Calculations on Ba$_4$LiZn in P4/mmm, no. 123 with DFT (r2SCAN) yield a resistivity at 300 K of 90 μΩ cm.